{"formula": "SnHg3Se4", "sg": "I-42m", "case": "gold replacing mercury (Au_Hg) (site 2 of 2), substitution level 1/12", "xc": "SCAN+rVV10", "remark": "doubtful: it includes the strain energy of another functional's geometry", "substitution energy E_sub [eV]": 0.38}
{"formula": "Ni5GaBi", "sg": "P4/mmm", "case": "germanium replacing bismuth (Ge_Bi), substitution level 1/4", "xc": "MACE-MPA-0 (machine-learned potential)", "substitution energy E_sub [eV]": -0.52}
{"formula": "FeCo7", "sg": "Fm-3m", "case": "molybdenum replacing iron (Mo_Fe), substitution level 1/4", "xc": "r2SCAN", "substitution energy E_sub [eV]": 1.22}
{"formula": "HgZnSe2", "sg": "I-42d", "case": "In substituting for Hg, 1 in 10", "xc": "r2SCAN+SOC", "substitution energy E_sub [eV]": -0.16}
{"formula": "ZrTi4", "sg": "C2/m", "case": "scandium replacing titanium (Sc_Ti), substitution level 1/24", "xc": "LDA", "remark": "doubtful: it includes the strain energy of another functional's geometry", "substitution energy E_sub [eV]": 0.21}
{"formula": "MgHgTe2", "sg": "P3m1", "case": "Ag substituting for Mg, 1 in 9", "xc": "LDA", "remark": "doubtful: it includes the strain energy of another functional's geometry", "substitution energy E_sub [eV]": 2.44}
{"formula": "L21 TaCo2Al", "case": "calcium replacing tantalum (Ca_Ta), substitution level 1/8", "xc": "PBEsol", "substitution energy E_sub [eV]": 1.48}
{"formula": "chalcopyrite ZnSnAs2", "case": "Re substituting for Sn, on 1 of 8 sublattice sites", "xc": "r2SCAN+D3(BJ)", "remark": "doubtful: it includes the strain energy of another functional's geometry", "substitution energy E_sub [eV]": 2.42}
{"formula": "TiZrCN", "sg": "P4mm", "case": "hydrogen replacing carbon (H_C) (next to 5 Ti and 1 Zr), substitution level 1/8", "xc": "r2SCAN", "substitution energy E_sub [eV]": 1.02}
{"formula": "Pt", "sg": "I4/mmm", "case": "Au substituting for Pt, 1 in 32", "xc": "r2SCAN+SOC", "remark": "doubtful: it includes the strain energy of another functional's geometry", "substitution energy E_sub [eV]": 0.34}
{"formula": "U2SbN2", "sg": "P-3m1", "case": "sulfur replacing antimony (S_Sb), substitution level 1/6", "xc": "PBEsol", "substitution energy E_sub [eV]": -1.82}
{"formula": "Ba3Ge2Si2", "sg": "Immm", "case": "gallium replacing silicon (Ga_Si), substitution level 1/10", "xc": "PET-OMAD-S (machine-learned potential)", "substitution energy E_sub [eV]": -0.19}